reaction Ru(acac)3* → Ru(CH3C(O)CC(CH3)O)(acac)2* + H* on Al-terminated RuAl(100) precovered with 4.3 C2H5 per nm², 1.61 nm² cell, acac: acetylacetonate
functional: harmonic transition-state theory on RPBE//rev-vdW-DF2
remark: may be too fast, as any rise to the separated fragments isn't counted
base-10 logarithm of the reaction probability per incident gas molecule at 300 °C, if not blocked by the layer: -65.3

reaction Ru(CH2CHCH2)2(cod)* → Ru(CH2CHCH2)(CH2CHCH)(cod)* + H* on Ru(0001) precovered with 7.5 O per nm², 1.59 nm² cell, cod: 1,5-cyclooctadiene
functional: harmonic transition-state theory on r2SCAN+rVV10//rev-vdW-DF2
remark: the same calculation in rev-vdW-DF2 missed its lab check on clean surfaces' barriers; any barrier to entering the layer is left out; may be too fast, as any rise to the separated fragments isn't counted
base-10 logarithm of the reaction probability per incident gas molecule at 300 °C, if not blocked by the layer: 0.0